formula, space group, system, method, average volume per atom [Å3/atom]
Zr2TiSnS8, "P2/m, monoclinic", +1.5% uniaxial strain along [100], PBE+D3(BJ), 21.3